crystal; symmetry; theory; field gradient Vzz (Mg) [×10²¹ V/m²]; field gradient's asymmetry (Mg); quadrupole coupling size (Mg) [MHz]; highest NQR line (Mg) [MHz]; field gradient Vzz (Al) [×10²¹ V/m²]; field gradient's asymmetry (Al)
MgAl2GeN4; I-42m; r2SCAN; 0.51; 0.00; 2.46; 0.738; 0.81; 0.00